Calculated properties

Compound	Space group	Method	Remark	Total magnetic moment per atom [μB per atom]
Nb2MnFe3	P63/mmc	r²SCAN	-	0.4
hexagonal AlGe$_3$MoN$_5$	P6$_3$mc	r²SCAN	-	0.0
monoclinic BaIrTe$_3$	C2/c	r²SCAN	-	0.0
Bi2VO4	P21/c	r2SCAN+U+rVV10	the magnetic order is undecided	0.2
cubic NiBe$_2$	Fd$\bar{3}$m	r²SCAN	-	0.0
ZnAlAsTe	R3m	r²SCAN	-	0.0
rhombohedral Cu$_5$AlO$_4$	R$\bar{3}$m	r²SCAN	-	0.0
orthorhombic FeSc$_2$RuTe$_6$	F222	r2SCAN+rVV10	-	0.0
orthorhombic Sc$_2$TiAl	Cmcm	r²SCAN	the magnetic order is undecided	0.6
cubic WMn$_3$C	Pm$\bar{3}$m	r²SCAN	-	0.0
cubic Ti$_3$CrO	Pm$\bar{3}$m	r²SCAN	-	0.4
tetragonal NiPd$_2$	P4/mmm	r²SCAN	-	0.5
ScSiBi4	C2/m	r2SCAN+rVV10	-	0.0
orthorhombic Cr$_3$In	Immm	r²SCAN	the magnetic order is undecided	0.0
SrNi6Al6TiO18	R-3	HSE06	-	0.0
monoclinic CuIn$_2$Si$_2$N$_5$	P2$_1$	r2SCAN+rVV10	-	0.0
orthorhombic FeNbO$_2$F$_4$	Cmmm	r2SCAN+U+rVV10	-	0.0
CoRhBi	I-4m2	vdW-DF-cx	-	0.0
trigonal Cr$_2$W$_2$N$_3$	P$\bar{3}$m1	r²SCAN	-	0.0
monoclinic Cs$_2$K$_2$PtC$_2$I$_2$	C2/m	r2SCAN+rVV10	-	0.0
triclinic CoInF$_7$	P1	r2SCAN+U+rVV10	-	0.0
rhombohedral MnTcO$_3$	R3c	r²SCAN	-	0.0
monoclinic ScMg$_2$Si$_2$	P2$_1$/c	r²SCAN	-	0.0
tetragonal BeF$_2$	P4$_2$/nmc	r2SCAN0	-	0.0
orthorhombic Cr$_2$Cu$_5$Ga$_3$	Pmm2	r²SCAN	-	0.0
In3B4	Pmmm	r²SCAN	-	0.0
orthorhombic NaAuHfO$_3$	Pmma	r²SCAN	-	0.0
monoclinic Au$_6$AlP$_3$	P2$_1$/c	r2SCAN+rVV10	-	0.0
monoclinic La$_2$Ni$_2$Te$_5$	C2/m	r2SCAN+rVV10	-	0.0
rock-salt YAs	Fm$\bar{3}$m	PBEsol	-	0.0
rhombohedral Cs$_6$Ti$_7$Te$_{14}$	R$\bar{3}$	r²SCAN	the magnetic order is undecided	0.2
yttrium manganese carbide Y3MnC4	Immm, No. 71	r²SCAN	-	0.0